Calculations on Ca₃Ag₃As₂P (space group P6̄, hexagonal) with WC (remark: doubtful: it includes the strain energy of another functional's geometry) yield an energy relative to the composition-weighted average of CaAgP and CaAgAs in their P6̄2m forms of 0.415 meV/atom.